Relaxed structures from a DFT study of Ni3Sn4 (C2/m); Ni3Sn4-type structure, axes b < c < a, β = 105°, in tension along [001]

They can include metastable forms, forms that only their symmetry keeps from distorting, and reference structures, such as a clean host or a free molecule. Many lattices were held, and may come from another functional.

The crystal (Ni3Sn4), relaxed in r2SCAN with its tensile strain held at 1% and its other strains free:
{"group": "C2/m", "cell": {"a": 12.151, "b": 4.049, "c": 5.256, "beta": 105.23}, "sites": [["Ni", "2a", 0, 0, 0], ["Ni", "4i", 0.2156, 0, 0.336], ["Sn", "4i", 0.0722, 0.5, 0.3137], ["Sn", "4i", 0.1724, 0, 0.8127]]}

The crystal (Ni3Sn4), relaxed in r2SCAN with its tensile strain held at 2.5% and its other strains free:
{"group": "C2/m", "cell": {"a": 12.118, "b": 4.026, "c": 5.334, "beta": 105.43}, "sites": [["Ni", "2a", 0, 0, 0], ["Ni", "4i", 0.2164, 0, 0.3355], ["Sn", "4i", 0.0718, 0.5, 0.3141], ["Sn", "4i", 0.1724, 0, 0.8134]]}

The crystal (Ni3Sn4), relaxed in r2SCAN with its tensile strain held at 5% and its other strains free:
{"group": "C2/m", "cell": {"a": 12.076, "b": 3.985, "c": 5.464, "beta": 105.78}, "sites": [["Ni", "2a", 0, 0, 0], ["Ni", "4i", 0.218, 0, 0.3354], ["Sn", "4i", 0.0714, 0.5, 0.315], ["Sn", "4i", 0.1722, 0, 0.8152]]}

The crystal (Ni3Sn4), relaxed in r2SCAN with its tensile strain held at 7.5% and its other strains free:
{"group": "C2/m", "cell": {"a": 12.066, "b": 3.938, "c": 5.594, "beta": 106.25}, "sites": [["Ni", "2a", 0, 0, 0], ["Ni", "4i", 0.2203, 0, 0.3331], ["Sn", "4i", 0.0716, 0.5, 0.3165], ["Sn", "4i", 0.1715, 0, 0.8179]]}

The crystal (Ni3Sn4), relaxed in r2SCAN with its tensile strain held at 12.5% and its other strains free:
{"group": "C2/m", "cell": {"a": 12.329, "b": 3.91, "c": 5.854, "beta": 112.13}, "sites": [["Ni", "2a", 0, 0, 0], ["Ni", "4i", 0.2369, 0, 0.3082], ["Sn", "4i", 0.0896, 0.5, 0.2931], ["Sn", "4i", 0.1579, 0, 0.8187]]}

The crystal (Ni3Sn4), relaxed in r2SCAN with its tensile strain held at 8.75% and its other strains free:
{"group": "C2/m", "cell": {"a": 12.074, "b": 3.914, "c": 5.659, "beta": 106.65}, "sites": [["Ni", "2a", 0, 0, 0], ["Ni", "4i", 0.2218, 0, 0.3311], ["Sn", "4i", 0.0723, 0.5, 0.3175], ["Sn", "4i", 0.1707, 0, 0.8198]]}

The crystal (Ni3Sn4), relaxed in r2SCAN with its tensile strain held at 11.25% and its other strains free:
{"group": "C2/m", "cell": {"a": 12.111, "b": 3.865, "c": 5.789, "beta": 107.68}, "sites": [["Ni", "2a", 0, 0, 0], ["Ni", "4i", 0.2254, 0, 0.3267], ["Sn", "4i", 0.0741, 0.5, 0.3187], ["Sn", "4i", 0.1686, 0, 0.824]]}

The crystal (Ni3Sn4), relaxed in r2SCAN with its tensile strain held at 10% and its other strains free:
{"group": "C2/m", "cell": {"a": 12.084, "b": 3.889, "c": 5.724, "beta": 107.09}, "sites": [["Ni", "2a", 0, 0, 0], ["Ni", "4i", 0.2234, 0, 0.3292], ["Sn", "4i", 0.073, 0.5, 0.3183], ["Sn", "4i", 0.1699, 0, 0.8218]]}

The crystal (Ni3Sn4), relaxed in PBEsol with its tensile strain held at 1% and its other strains free:
{"group": "C2/m", "cell": {"a": 12.086, "b": 4.022, "c": 5.24, "beta": 105.4}, "sites": [["Ni", "2a", 0, 0, 0], ["Ni", "4i", 0.216, 0, 0.3358], ["Sn", "4i", 0.0719, 0.5, 0.3128], ["Sn", "4i", 0.1714, 0, 0.8115]]}

The crystal (Ni3Sn4), relaxed in PBEsol with its tensile strain held at 2.5% and its other strains free:
{"group": "C2/m", "cell": {"a": 12.053, "b": 3.998, "c": 5.318, "beta": 105.61}, "sites": [["Ni", "2a", 0, 0, 0], ["Ni", "4i", 0.2166, 0, 0.3356], ["Sn", "4i", 0.0715, 0.5, 0.3132], ["Sn", "4i", 0.1715, 0, 0.8121]]}

The crystal (Ni3Sn4), relaxed in PBEsol with its tensile strain held at 5% and its other strains free:
{"group": "C2/m", "cell": {"a": 12.019, "b": 3.954, "c": 5.447, "beta": 105.98}, "sites": [["Ni", "2a", 0, 0, 0], ["Ni", "4i", 0.2182, 0, 0.335], ["Sn", "4i", 0.0711, 0.5, 0.3141], ["Sn", "4i", 0.1712, 0, 0.8138]]}

The crystal (Ni3Sn4), relaxed in PBEsol with its tensile strain held at 7.5% and its other strains free:
{"group": "C2/m", "cell": {"a": 12.01, "b": 3.907, "c": 5.577, "beta": 106.55}, "sites": [["Ni", "2a", 0, 0, 0], ["Ni", "4i", 0.2204, 0, 0.333], ["Sn", "4i", 0.0715, 0.5, 0.3157], ["Sn", "4i", 0.1704, 0, 0.8165]]}

The crystal (Ni3Sn4), relaxed in PBEsol with its tensile strain held at 12.5% and its other strains free:
{"group": "C2/m", "cell": {"a": 12.123, "b": 3.809, "c": 5.836, "beta": 109.12}, "sites": [["Ni", "2a", 0, 0, 0], ["Ni", "4i", 0.2282, 0, 0.322], ["Sn", "4i", 0.0768, 0.5, 0.3157], ["Sn", "4i", 0.1649, 0, 0.8236]]}

The crystal (Ni3Sn4), relaxed in PBEsol with its tensile strain held at 8.75% and its other strains free:
{"group": "C2/m", "cell": {"a": 12.016, "b": 3.882, "c": 5.642, "beta": 106.92}, "sites": [["Ni", "2a", 0, 0, 0], ["Ni", "4i", 0.2218, 0, 0.3315], ["Sn", "4i", 0.072, 0.5, 0.3164], ["Sn", "4i", 0.1697, 0, 0.8181]]}

The crystal (Ni3Sn4), relaxed in PBEsol with its tensile strain held at 11.25% and its other strains free:
{"group": "C2/m", "cell": {"a": 12.056, "b": 3.829, "c": 5.772, "beta": 107.91}, "sites": [["Ni", "2a", 0, 0, 0], ["Ni", "4i", 0.2252, 0, 0.3272], ["Sn", "4i", 0.0739, 0.5, 0.3176], ["Sn", "4i", 0.1676, 0, 0.822]]}

The crystal (Ni3Sn4), relaxed in PBEsol with its tensile strain held at 10% and its other strains free:
{"group": "C2/m", "cell": {"a": 12.03, "b": 3.857, "c": 5.707, "beta": 107.37}, "sites": [["Ni", "2a", 0, 0, 0], ["Ni", "4i", 0.2235, 0, 0.3297], ["Sn", "4i", 0.0728, 0.5, 0.3171], ["Sn", "4i", 0.1688, 0, 0.8199]]}

The crystal (Ni3Sn4), relaxed in RPBE with its tensile strain held at 1% and its other strains free:
{"group": "C2/m", "cell": {"a": 12.387, "b": 4.125, "c": 5.373, "beta": 105.19}, "sites": [["Ni", "2a", 0, 0, 0], ["Ni", "4i", 0.2162, 0, 0.3359], ["Sn", "4i", 0.0719, 0.5, 0.3128], ["Sn", "4i", 0.1718, 0, 0.8125]]}

The crystal (Ni3Sn4), relaxed in RPBE with its tensile strain held at 2.5% and its other strains free:
{"group": "C2/m", "cell": {"a": 12.36, "b": 4.1, "c": 5.453, "beta": 105.4}, "sites": [["Ni", "2a", 0, 0, 0], ["Ni", "4i", 0.2171, 0, 0.3354], ["Sn", "4i", 0.0716, 0.5, 0.3133], ["Sn", "4i", 0.1717, 0, 0.8132]]}

The crystal (Ni3Sn4), relaxed in RPBE with its tensile strain held at 5% and its other strains free:
{"group": "C2/m", "cell": {"a": 12.333, "b": 4.056, "c": 5.586, "beta": 105.83}, "sites": [["Ni", "2a", 0, 0, 0], ["Ni", "4i", 0.2191, 0, 0.3342], ["Sn", "4i", 0.0716, 0.5, 0.3145], ["Sn", "4i", 0.1712, 0, 0.8152]]}

The crystal (Ni3Sn4), relaxed in RPBE with its tensile strain held at 7.5% and its other strains free:
{"group": "C2/m", "cell": {"a": 12.332, "b": 4.007, "c": 5.719, "beta": 106.45}, "sites": [["Ni", "2a", 0, 0, 0], ["Ni", "4i", 0.2219, 0, 0.332], ["Sn", "4i", 0.0723, 0.5, 0.316], ["Sn", "4i", 0.1702, 0, 0.8181]]}

The crystal (Ni3Sn4), relaxed in RPBE with its tensile strain held at 12.5% and its other strains free:
{"group": "C2/m", "cell": {"a": 12.55, "b": 3.972, "c": 5.985, "beta": 111.7}, "sites": [["Ni", "2a", 0, 0, 0], ["Ni", "4i", 0.2347, 0, 0.3098], ["Sn", "4i", 0.0872, 0.5, 0.2978], ["Sn", "4i", 0.1586, 0, 0.8185]]}

The crystal (Ni3Sn4), relaxed in RPBE with its tensile strain held at 8.75% and its other strains free:
{"group": "C2/m", "cell": {"a": 12.342, "b": 3.983, "c": 5.786, "beta": 106.91}, "sites": [["Ni", "2a", 0, 0, 0], ["Ni", "4i", 0.2235, 0, 0.33], ["Sn", "4i", 0.0731, 0.5, 0.3166], ["Sn", "4i", 0.1693, 0, 0.8198]]}

The crystal (Ni3Sn4), relaxed in RPBE with its tensile strain held at 11.25% and its other strains free:
{"group": "C2/m", "cell": {"a": 12.401, "b": 3.941, "c": 5.919, "beta": 108.42}, "sites": [["Ni", "2a", 0, 0, 0], ["Ni", "4i", 0.228, 0, 0.3239], ["Sn", "4i", 0.0764, 0.5, 0.3152], ["Sn", "4i", 0.1662, 0, 0.8231]]}

The crystal (Ni3Sn4), relaxed in RPBE with its tensile strain held at 10.63% and its other strains free:
{"group": "C2/m", "cell": {"a": 12.375, "b": 3.948, "c": 5.886, "beta": 107.78}, "sites": [["Ni", "2a", 0, 0, 0], ["Ni", "4i", 0.2263, 0, 0.3263], ["Sn", "4i", 0.0748, 0.5, 0.3168], ["Sn", "4i", 0.1675, 0, 0.8225]]}

The crystal (Ni3Sn4), relaxed in RPBE with its tensile strain held at 10% and its other strains free:
{"group": "C2/m", "cell": {"a": 12.357, "b": 3.96, "c": 5.852, "beta": 107.44}, "sites": [["Ni", "2a", 0, 0, 0], ["Ni", "4i", 0.2253, 0, 0.3279], ["Sn", "4i", 0.0741, 0.5, 0.3168], ["Sn", "4i", 0.1682, 0, 0.8216]]}
